First-principles data

## inward diffusion of H at the Al-terminated Al3Ti(110) surface, 1.4 H atoms/nm², from its most stable site up to 2.15 Å deep to that 2.15 to 4.3 Å deep, no tunneling
BEEF-vdW + harmonic transition-state theory on rescaled rev-vdW-DF2 geometries and vibrations results
remark: not checked against measurements
log10 of the rate constant in s⁻¹ (200 °C): 10.9
log10 of the rate constant in s⁻¹ (300 °C): 11.3
log10 of the rate constant in s⁻¹ (400 °C): 11.6